formula & system & functional & remark & electron affinity [eV] \\
\hline
Zn₂PI & 2D slab & HSE06 & doubtful & 2.85 \\